{"compound": "LiNbCoGa", "space_group": "F-43m", "system": "carriers: electrons", "method": "a thermal average over PBEsol's bands (fitted to HSE06's, with spin-orbit coupling)", "electron conductivity effective mass (HSE06) [m_0]": 2.872}
{"compound": "PbPd(21-30) surface", "space_group": "P63/mmc", "method": "r2SCAN", "γ_surf [J/m^2]": 0.81}
{"compound": "BeP2", "space_group": "I-42d", "method": "HSE06", "computed minimum direct energy gap [eV]": 1.00, "density ρ [g/cm3]": 2.78, "ΔE vs. competing phases [meV/atom]": 331, "expt.": "BeP2 (phase not stated): density 2.49 g/cm³"}
{"compound": "In8O8Sn(111) surface", "space_group": "Fm-3m", "method": "r2SCAN", "work function [eV]": 4.07}